| formula | system | theory | remark | result |
|---|---|---|---|---|
| amorphous In-Ga-Zn oxide (In:Ga:Zn = 1:4:1) | O atom (bonded to 1 In and 3 Ga; 3.14 Å from the defect) at an O vacancy (charge +2; the missing O was bonded to 1 In and 2 Ga; nearest metals Ga at 2.6 Å, In at 2.6 Å, Ga at 2.8 Å, Ga at 3.0 Å and Ga at 3.2 Å) | LAK on r2SCAN geometries | such values missed their lab check; a learned potential made the glass; the sign means little, as η is near 1 | ¹⁷O quadrupole coupling C_Q (eQV_zz/h) 2.71 MHz |
| amorphous In-Zn-O with In:Zn = 1:3 | O atom (bonded to 2 In and 2 Zn; 3.80 Å from the defect) at an O vacancy holding one H (charge -1; as H on metal; the missing O was bonded to 1 In and 3 Zn; nearest metals Zn at 1.9 Å, Zn at 2.0 Å, Zn at 2.1 Å, In at 2.2 Å and Zn at 3.1 Å) | LAK on r2SCAN geometries | such values missed their lab check; a learned potential made the glass; it may ionize in a larger cell; metals trap two of the electrons, and in HSE06 such forms are almost never as stable as charge +1 | ¹⁷O quadrupole coupling C_Q (eQV_zz/h) 3.30 MHz |
| amorphous In-Ga-O with In:Ga = 1:2 | O atom (bonded to 3 Ga; 2.56 Å from the defect) at an O vacancy (charge +2; the missing O was bonded to 2 In and 1 Ga; nearest metals Ga at 2.0 Å, In at 2.1 Å, In at 2.5 Å, In at 3.0 Å and In at 3.2 Å) | LAK on r2SCAN geometries | such values missed their lab check; a learned potential made the glass | ¹⁷O quadrupole coupling C_Q (eQV_zz/h) 4.89 MHz |
| non-crystalline In–Ga–Zn oxide with [In]:[Ga]:[Zn] = 3:2:1 | O atom (neighbours Zn at 1.98 Å (which has 4 O), In at 2.11 Å (5 O), In at 2.24 Å (5 O), In at 2.26 Å (5 O); 2.55 Å from the defect) at an O vacancy holding one H (charge -1; as H on metal; the missing O was bonded to 1 In, 1 Ga and 2 Zn; nearest metals Ga at 1.8 Å, Zn at 2.1 Å, In at 2.4 Å, Zn at 2.7 Å and Ga at 3.2 Å) | LAK on r2SCAN geometries | such values missed their lab check; a learned potential made the glass; it may ionize in a larger cell; metals trap two of the electrons, and in HSE06 such forms are almost never as stable as charge +1 | ¹⁷O quadrupole coupling C_Q (eQV_zz/h) -2.32 MHz; ηQ 0.70 |
| amorphous In-Zn oxide (In:Zn = 5:1) | O atom (bonded to 4 In at 2.13 to 2.33 Å), defect-free, quenched sample 6 | DFT-r2SCAN | such values missed their lab check; a learned potential made the glass | ¹⁷O quadrupole coupling C_Q (eQV_zz/h) 1.97 MHz; ηQ 0.41 |
| amorphous In-Ga-O with In:Ga = 1:5 | O atom (bonded to 3 Ga; 2.93 Å from the defect) at an O vacancy holding two H (charge +2; as one H on metal and a hydroxyl; the missing O was bonded to 1 In and 2 Ga; nearest metals Ga at 1.8 Å, Ga at 1.9 Å, In at 2.5 Å, Ga at 3.2 Å and Ga at 3.6 Å) | DFT-r2SCAN | such values missed their lab check; a learned potential made the glass | ¹⁷O quadrupole coupling C_Q (eQV_zz/h) 5.91 MHz; ηQ 0.22 |
| non-crystalline In–Ga–Zn oxide with [In]:[Ga]:[Zn] = 10:1:1 | O atom (bonded to 3 In; 3.66 Å from the defect) at interstitial H (charge -1; as H on metal; nearest metals In at 1.8 Å, Ga at 2.3 Å, In at 2.9 Å, In at 2.9 Å and In at 3.7 Å) | LAK on r2SCAN geometries | such values missed their lab check; a learned potential made the glass; usually not the lowest form at this charge | ¹⁷O quadrupole coupling C_Q (eQV_zz/h) 4.45 MHz |
| Ga2O3 (amorphous) | O atom (bonded to 2 Ga at 1.79 to 1.82 Å), non-defective cell, melt-quench realization 6 | DFT-r2SCAN | such values missed their lab check; a learned potential made the glass; the sign means little, as η is near 1 | ¹⁷O quadrupole coupling C_Q (eQV_zz/h) -4.63 MHz; ηQ 0.98 |